Computed values

Calculations on the (0001) surface plane of β-Sn₃N₄ (5.2 Å thick layer) with GGA-PBEsol yield a surface energy of 1.72 J/m2.